Computed values

low quartz (SiO$_2$), Au$_\text{i}$, charge 0, spin 1/2, about C1 symmetry, nucleus: Si with 4 O at 1.62 to 1.71 Å and 1 Au at 2.42 Å, 2.42 Å from the atom with the most spin by DD-PBE0 on HSE06 geometries (remark: this charge is never the stable one) -> Voronoi spin population of the atom 0.101 electrons
surface-hydroxylated α-Al$_2$O$_3$(0001) with bridge-bonded OH at an areal density of 15.3 nm⁻², band of the bend of OH bonded to two Al (the 3rd highest in wavenumber of 3 such; 2 modes per cell) at the reacting site before the step O-H* + O-HfCl3* → (O)2HfCl2* + HCl (earlier: HfCl4 binds at O-H and loses Cl as HCl), slab model with a cell area of 1.4 nm² by r2SCAN+rVV10 (remark: such values missed their lab check in r2SCAN+rVV10; less sure, as it couples to atoms that were held) -> lowest harmonic frequency in the band 789 cm^-1, max. harmonic freq. in the band 804 cm^-1
GaN:S (P6_3mc, N_S = 6.1×10²⁰ cm⁻³, substitutional on 1.39% of the N sublattice), periodically doped with neutral impurities, r2SCAN cell parameters from before doping, excluding SOC by LAK on r2SCAN geometries (remark: the same calculation in HSE06 missed its lab check) -> calculated bandgap shift of the undoped host with the same number of added electrons and a uniform compensating background -0.010 eV, absorption-edge blueshift for the pristine host with as many added electrons and a uniform compensating background 1.041 eV, optical mass of the pristine host at the same free-electron density with compensating jellium 0.373 mₑ, bare free-carrier plasmon energy of the impurity-free host with the same number of added electrons in jellium 1.50 eV
CH$_3$CH$_2$CH$_2$CH* → CH$_3$CH$_2$CH$_2$C* + H* on Al/Sc-terminated Al$_3$Sc(111) by rev-vdW-DF2 (remark: this method missed its lab check) -> activation barrier relative to the adsorbed reactant 1.23 eV
SiC (P63mc), N on C's site at the Si core of the basal 90° Shockley partial, 4H polytype, Burgers vector 1/3⟨1-100⟩, line along ⟨11-20⟩, glide plane (0001), core structure: glide set, with the double-period reconstruction, one defect per 12.3 Å of line by r2SCAN meta-GGA -> shortest bond length of N at the dislocation core in the +1 charge state 1.86 Å, Löwdin Q(N), core site, charge state +1 -0.87 e, lowest-energy site to core center distance (q = +1) 3.3 Å, excess Voronoi volume, in the undecorated dislocation core, of the lowest-energy site for defect charge +1 -2.8 %
uncovered MgO (100) crystal face, etch step *MgBr + HBr(g) → *MgBr-Br + H (on 1 O) (HBr splitting its H-Br bond; once the site has reacted with 1 HBr), lateral cell size: 1.41 nm² by r2SCAN+rVV10 (remark: other bonds change too; the product isn't quite the equation's) -> zero-point energy correction to the reaction energy relative to the separated reactants 0.14 eV
AlN (P63mc), Ca on Al's site at the I1 stacking fault on (0001), charge -1 by HSE06 on r2SCAN geometries (remark: not checked against measurements) -> dopant segregation energy at the site closest to the fault plane, taken from the side of the polar fault with the lower dopant energy, negative values meaning segregation is favored 0.136 eV, dopant segregation energy at the most favorable site near the fault, taken from the side of the polar fault with the lower dopant energy, negative values meaning segregation is favored 0.006 eV
formation of surface-bound ethylcyclopentadienyl and SiH$_3$ from adsorbed cyclo[C(CH$_2$CH$_3$)(SiH$_3$)CHCHCHCH] on the Si termination of NiSi$_2$(111) by RPBE//rev-vdW-DF2 (remark: the reactant is unbound in this method, so this means little) -> activation barrier relative to the adsorbed reactant 0.70 eV
gas-phase reaction TiCp2(NMe2)2 → TiCp2(NMe2) + NMe2 by r2SCAN-D4//PBE0-D3(BJ) (remark: not checked against measurements) -> bond dissociation enthalpy at 298 K 178.0 kJ mol⁻¹
non-crystalline In-Zn oxide of metal composition In:Zn = 1:3, In atom (neighbours O at 2.03, 2.08, 2.09 and 2.11 Å; nearest metal Zn at 2.98 Å; 2.65 Å from the defect) at interstitial H (charge 0; as H on metal; nearest metals Zn at 1.7 Å, Zn at 1.9 Å, In at 2.1 Å, In at 2.7 Å and Zn at 3.1 Å) by HSE06 on r2SCAN geometries (remark: a learned potential made the glass; the structure isn't a minimum in HSE06; this method's Ga and In couplings were 30 to 70% too small in two measured radicals; the isotropic part lacks core polarization; this form is never the stable one in HSE06) -> isotropic part of the ¹¹⁵In hyperfine tensor -57.8 MHz, weakest principal hyperfine coupling to the indium-115 nucleus -55.9 MHz, second-strongest principal hyperfine coupling to the indium-115 nucleus -57.8 MHz, largest-magnitude eigenvalue of the In-115 hyperfine matrix -59.6 MHz
amorphous Si$_3$N$_4$ with 4.3 NH$_2$ and 4.3 NH per 100 Å² of surface, reaction [C5H7O2]* + Hf(OiPr)4 → OiPr* + [C5H7O2]Hf(OiPr)3 (Hf(OiPr)4 = tetraisopropoxohafnium) at a full inhibitor layer of acetylacetone (enol) (bound by Hacac + NH2* → C5H7O2* + NH3; 3.4 per nm²), less one molecule per cell,, cell footprint 1.16 nm², gas pressure set to 10 Pa by transition-state theory on r2SCAN+rVV10 (remark: not checked against measurements; crowded by its periodic images; its edge-sharing tetrahedra may be unusually reactive; one patch of a glass that a learned potential made; the slab has a lower form; with estimated vibrations) -> log₁₀ of the Arrhenius prefactor for the surface reaction starting from the adsorbed state, in s⁻¹, at 250 °C 13.1, log10 k$_{fwd}$ (k$_{fwd}$ in s⁻¹, adsorbed reactant) at 250 °C -16.2
gaseous IrO(MeCp) by ωB97X-D3(BJ) -> magnitude of the dipole moment 5.65 D
vacancy of Pb paired with a vacancy of O at the head-to-tail 90° domain wall on (101) in tetragonal PbTiO3, charge 0, defect at (0, 0, 0) and (-0.5, -0.5, 0) of the non-polar parent's cell, one defect per 89 Å² of wall by PBEsol on r2SCAN+rVV10 geometries (remark: not checked against measurements; a lower bound) -> overall migration barrier of the domain wall past the defect in the easier direction 0.301 eV, overall activation energy for the domain wall to cross the defect, harder direction 0.701 eV, E$_b$ of the pristine domain wall (same wall area) 0.047 eV
Ag (No. 225), (111) extrinsic stacking fault by LDA on r2SCAN geometries (remark: not checked against measurements) -> fault energy per unit area 29.7 mJ/m²
Se + Pt system (two neutral atoms in free space), lowest-energy electronic solution found, classical scattering integral over the repulsive part of the pair potential, Se impact on Pt at rest, energy as E$_{lab}$ by scalar-relativistic r2SCAN (remark: not checked against measurements) -> nuclear stopping cross-section ε$_n$ at an incident energy of 140 eV 273 eV Å², nuclear stopping cross-section ε$_n$ at an incident energy of 421 eV 547 eV Å², nuclear stopping cross-section ε$_n$ at an incident energy of 1405 eV 1040 eV Å², nuclear stopping cross-section ε$_n$ at an incident energy of 4214 eV 1730 eV Å²
reaction 2 Al(CH3CH(CH2)CH3)3(g) + Cu(acac)2(g) → CuAl2(s) + 2 Hacac(g) + 6 CH3C(CH2)CH3(g) + 2 H2(g), Hacac: acetylacetone (enol), acac: acetylacetonate by optB88-vdW//rev-vdW-DF2 (remark: this method missed its lab check, putting depositions too far uphill) -> reaction energy from total electronic energies 2.88 eV, reaction free energy at 200 °C with each gas at 1 bar -2.93 eV, reaction free energy at 300 °C with each gas at 1 bar -3.98 eV, reaction free energy at 400 °C with each gas at 1 bar -5.03 eV
Si(100)-(2×1), with one NH2 and one H on each dimer, and every NH2 on the same side of the row, reaction N-H* + AlMe2(OiPr) → N-AlMe(OiPr)* + CH4 (first ligand exchange), 1.18 nm² cell by r2SCAN+rVV10 -> change in the supercell dipole moment along the outward surface normal from the pre-reaction surface to the TS 0.06 e Å, q$_{Hirshfeld}$(reacting N) at the TS -0.30 e, q$_{Hirshfeld}$(reacting H) at the TS 0.06 e, q$_{Hirshfeld}$(reacting Al) at the TS 0.50 e, q$_{Hirshfeld}$(reacting C) at the TS -0.21 e, Δμ$_z$ per cell (z outward, surface after the step minus surface before, any gaseous product removed) 0.29 e Å
fcc Rh(111) / 4 atomic planes of W2N (fcc metal with ordered N in half of its octahedral holes)(001) / fcc Rh(111) junction, written from the bottom layer up, lattice-matched with 15:5:15 surface cells, strains up to 2%, close-packed rows misoriented by 4° at the lower interface and 4° at the upper, upper lead in the same crystal orientation as the lower by RPBE (remark: the same calculation in r2SCAN missed its lab check; an idealized interface; a layer is distorted or partly rebuilt; a lower structure may exist) -> interface work of adhesion, W$_2$N/top Rh 3.39 J/m2
C2/Ru(10$\bar{1}$5) by RPBE//rev-vdW-DF2 (remark: the same calculation in rev-vdW-DF2 missed its lab check) -> E$_f$ (vs. CH$_4$(g), H$_2$(g)) 2.64 eV
cubic BAs, W$_\text{B}$ by r2SCAN with HSE06 band edges (remark: spin-orbit coupling matters here, and is left out; less sure for a partly filled d or f shell; a charge may not be stable) -> (2-/1-) defect level above the top of the valence band 1.82 eV, (2-/1-) defect level below the bottom of the conduction band 0.01 eV
substrate-free ZrO$_2$ film 6 cation layers thick, cut parallel to the (110) plane of the tetragonal P42/nmc crystal, reference cell for hkl: 3.6 × 3.6 × 5.2 Å, adsorbate loading per face: 4 H$_2$O per 26 Å² by r2SCAN+rVV10 (remark: not checked against measurements) -> mean metal–ligand bond distance ⟨d⟩ in metal layer 1 numbered from the surface and averaged over the two faces 2.203 Å, mean metal–ligand bond distance ⟨d⟩ in metal layer 2 numbered from the surface and averaged over the two faces 2.137 Å, mean metal–ligand bond distance ⟨d⟩ in metal layer 3 numbered from the surface and averaged over the two faces 2.162 Å
amorphous In-Ga-Zn-O (In:Ga:Zn = 3:1:2), Ga atom (neighbours O at 1.81, 1.87, 1.87 and 1.91 Å; nearest metal Zn at 2.99 Å), quenched structure 7, no defects by r2SCAN ΔSCF (remark: not checked against measurements; a learned potential made the glass) -> core-electron binding energy shift ΔCEBE of Ga 2p from the Ga mean in the defect-free film 0.29 eV
product-side complex on the gas-phase ligand-exchange pathway from RuCl2(CO)3 + BH3 to RuHCl(CO)3 + BH2Cl, singlet by ωB97X-D3(BJ) -> entropy relative to the separated reactants at 298 K and 1 bar -160.2 J/(mol K), length of the additional Cl-B bond between the two reactants 1.95 Å, Mayer bond order of the extra chlorine–boron bond connecting the two reactant fragments 0.75, net charge of the first reactant fragment from Hirshfeld population analysis 0.22 e
V_O near the a-Al$_2$O$_3$/a-InGaZnO$_4$ interface, 6.4 Å deep in the a-InGaZnO$_4$ layer measured from interface 1, bonded to 2 In and 2 Zn by r2SCAN meta-GGA (remark: one site in one model; one charge is only metastable; the glass itself may hold the carrier; the defect moves or rebonds away from this site; not converged with the cell's size; a lower structure may be missing; the same calculation in HSE06 missed its lab check) -> defect level (+2/0) above E$_V$ of a-InGaZnO$_4$ 2.11 eV